Task: estimate the r²SCAN result for Li3VO4·6H2O (space group R3, rhombohedral).
Answer: vanadium 3d occupation number per atom 3.0, V 3d-band center vs. VBM (occupied states) -2.23 eV, oxygen 2p occupation number per atom 5.0, O 2p-band center vs. VBM (occupied states) -2.58 eV, hydrogen 1s occupation number per atom 0.4 and H 1s-band center vs. VBM (occupied states) -6.16 eV

Task: estimate the r2SCAN+rVV10 result for ordered In2.5Ga0.5Bi (space group Pbam, orthorhombic).
Answer: indium 5s occupation number per atom 1.4, band center ε_5s − EF of occupied In states -4.49 eV, indium 5p occupation number per atom 1.6, band center ε_5p − EF of occupied In states -3.69 eV, gallium 4s occupation number per atom 1.4 and band center ε_4s − EF of occupied Ga states -5.26 eV

Q: What does r²SCAN give for HfNi2Ir (space group P4/mmm, tetragonal)?
A: The hafnium 5d occupation number per atom is 3.2, the band center ε_5d − EF of occupied Hf states is -3.30 eV, the nickel 3d occupation number per atom is 8.8, the band center ε_3d − EF of occupied Ni states is -1.92 eV, the iridium 5d occupation number per atom is 8.1 and the band center ε_5d − EF of occupied Ir states is -3.07 eV.

Task: estimate the r2SCAN+rVV10 result for Cs2Rb2CdSb2 (space group R-3m).
Answer: antimony 5s occupation number per atom 1.8, Sb 5s-band center vs. VBM (occupied states) -7.79 eV, antimony 5p occupation number per atom 4.6 and Sb 5p-band center vs. VBM (occupied states) -0.74 eV

Q: What does r²SCAN give for La3Rh4Sn4 (space group Immm)?
A: The tin 5s occupation number per atom is 1.3, the band center ε_5s − EF of occupied Sn states is -7.82 eV, the tin 5p occupation number per atom is 2.6 and the band center ε_5p − EF of occupied Sn states is -3.05 eV.

Task: estimate the r2SCAN+U result for Li2Mn5(PO4)4 (space group P-1).
Answer: manganese 3d occupation number per atom 5.2, Mn 3d-band center vs. VBM (occupied states) -2.16 eV, phosphorus 3p occupation number per atom 1.1, P 3p-band center vs. VBM (occupied states) -6.17 eV, oxygen 2p occupation number per atom 5.1 and O 2p-band center vs. VBM (occupied states) -3.96 eV

Task: estimate the r²SCAN result for Au7Al3 (space group P63mc, hexagonal).
Answer: gold 5d occupation number per atom 9.7, band center ε_5d − EF of occupied Au states -5.01 eV, aluminum 3p occupation number per atom 2.4 and band center ε_3p − EF of occupied Al states -4.39 eV

Q: What does r2SCAN+U give for NiSb3(PO4)6 (space group R3, rhombohedral)?
A: The phosphorus 3p occupation number per atom is 1.1, the P 3p-band center vs. VBM (occupied states) is -5.31 eV, the oxygen 2p occupation number per atom is 5.0 and the O 2p-band center vs. VBM (occupied states) is -2.97 eV.

Q: What does r²SCAN give for BaPt2Si (space group Pnma)?
A: The barium 5p occupation number per atom is 6.0, the band center ε_5p − EF of occupied Ba states is -13.55 eV, the platinum 5d occupation number per atom is 9.2, the band center ε_5d − EF of occupied Pt states is -3.46 eV, the silicon 3p occupation number per atom is 3.0 and the band center ε_3p − EF of occupied Si states is -4.29 eV.

Task: estimate the r²SCAN result for NbV5Ga6 (space group P2/m).
Answer: gallium 4p occupation number per atom 2.4 and band center ε_4p − EF of occupied Ga states -3.98 eV

Q: What does r²SCAN give for TaFe4Ni15 (space group P4/mmm, tetragonal)?
A: The tantalum 5d occupation number per atom is 4.2, the band center ε_5d − EF of occupied Ta states is -3.80 eV, the iron 3d occupation number per atom is 6.5, the band center ε_3d − EF of occupied Fe states is -3.88 eV, the nickel 3d occupation number per atom is 8.8 and the band center ε_3d − EF of occupied Ni states is -2.46 eV.

Task: estimate the r²SCAN result for Pd2Pt5Ga (space group Pbam, orthorhombic).
Answer: palladium 4d occupation number per atom 9.2, band center ε_4d − EF of occupied Pd states -2.96 eV, platinum 5d occupation number per atom 9.0, band center ε_5d − EF of occupied Pt states -3.20 eV, gallium 4s occupation number per atom 1.2 and band center ε_4s − EF of occupied Ga states -7.42 eV

Q: What does r²SCAN give for Ca2HfPt7As3 (space group I-4m2, tetragonal)?
A: The hafnium 5d occupation number per atom is 2.9, the band center ε_5d − EF of occupied Hf states is -4.19 eV, the platinum 5d occupation number per atom is 9.0, the band center ε_5d − EF of occupied Pt states is -3.89 eV, the arsenic 4s occupation number per atom is 1.7 and the band center ε_4s − EF of occupied As states is -12.28 eV.

Q: What does r2SCAN+rVV10 give for C22H22I8N4S4 (space group P-1, triclinic)?
A: The sulfur 3p occupation number per atom is 3.8, the S 3p-band center vs. VBM (occupied states) is -3.12 eV, the iodine 5p occupation number per atom is 5.2 and the I 5p-band center vs. VBM (occupied states) is -1.38 eV.

Q: What does r²SCAN give for TlAcTeO6 (space group P-31c, trigonal)?
A: The oxygen 2p occupation number per atom is 4.9 and the O 2p-band center vs. VBM (occupied states) is -2.00 eV.

Q: What does r2SCAN+U give for CuNbO3Cl (space group P-1, triclinic)?
A: The copper 3d occupation number per atom is 9.2, the Cu 3d-band center vs. VBM (occupied states) is -3.53 eV, the niobium 4d occupation number per atom is 2.6, the Nb 4d-band center vs. VBM (occupied states) is -3.90 eV, the oxygen 2p occupation number per atom is 4.9 and the O 2p-band center vs. VBM (occupied states) is -2.96 eV.